Computed values

Within HISS+SOC, Cd5ZnS4Se2 in Cm is found to have a calculated band gap of 2.31 eV.

BaSrWMoO8 in I-4 was studied in DFT-HSE06, where its calculated band gap equals 5.77 eV.

Mg3SSe2 in Immm was studied in DFT-PBEsol, where its calculated band gap equals 1.95 eV.

Within DFT (LDA), tungsten tetrachloride oxide in I4 (+0.5% biaxial strain in the (001) plane) is found to have a calculated band gap of 1.79 eV.

indium gallium arsenide (InGa3As4) in R3m was studied in CAM-B3LYP, where its calculated band gap equals 2.98 eV. Measurements on In0.25Ga0.75As (alloy, F-43m) find a band gap of 1.18 eV (film, strained on GaAs, optical measurement).

RbNaZn2P2 in P-3m1 was studied in r²SCAN+rVV10, where its calculated band gap equals 1.31 eV.

Ge2TiCl8 in C2/m was studied in DFT-HSE06, where its calculated band gap equals 2.34 eV.

Within DFT-PBEsol, ScIn3BN5 in R3m is found to have a calculated band gap of 0.34 eV.